Mn3Co8Si5 in Pm-3m by DFT (r2SCAN) => shear modulus 128 GPa, elastic modulus 326 GPa
Ca4 Sb1 Se3 in Immm by r2SCAN+rVV10 => average volume per atom 27.4 A^3/atom
Hf1 O10 Sn4 in Pmma, (100) face by DFT (r2SCAN) => VBM depth below vacuum 7.67 eV
Al1 La1 O5 Sr2 in P2_1/c by hybrid DFT (HSE06) => calculated smallest valence-to-conduction band separation at the same k-point 5.76 eV, density 5.28 g/cm3, signed distance to the hull of all other phases (positive above) 14 meV atom⁻¹
Al2 Ga1 In1 Sb4 in I-42m by HSE06+D3 => average volume per atom 29.2 A^3/atom
MgWO4·H2O in P-1 by hybrid DFT (HSE06) => calculated band gap 6.62 eV
As1 Cs1 Nb2 Se2 in P-6m2 by r2SCAN+rVV10 => shear modulus 43 GPa, elastic modulus 111 GPa
CuTa2O6 in P42/mnm by r2SCAN+U+rVV10 => calculated smallest valence-to-conduction band separation at the same k-point 1.68 eV
Br4 Cd1 Pb1 in P2/c by hybrid DFT (HSE06) => calculated smallest valence-to-conduction band separation at the same k-point 3.69 eV
Rh7 Sn1 in Fm-3m by DFT (r2SCAN) => shear modulus 128 GPa, elastic modulus 327 GPa
La7 Li1 Ni8 O32 in P1 by hybrid DFT (HSE06) => calculated band gap 1.55 eV
Cu2 S1 Sb1 in P-3m1, (01-13) face, slab: large by RPBE => ΔE_COOH* (RPBE) -0.27 eV
As1 Ba2 F1 in P2_1/c by HSE06+D3 => calculated smallest valence-to-conduction band separation at the same k-point 2.04 eV, calculated band gap in the presence of spin-orbit coupling 1.94 eV, density 5.25 g/cm3, signed distance to the hull of all other phases (positive above) 15 meV atom⁻¹
Cu1 Ge1 I3 Sb1 in P-3m1 by DFT (r2SCAN) => average volume per atom 34.4 A^3/atom
thallium(I) uranate in Cmce by DFT (r2SCAN) => compression modulus 30 GPa
chalcopyrite lithium gallium ditelluride in I-42d by a fit to the RPA's screening (on r2SCAN's bands) => range-separation parameter 1.11 Å⁻¹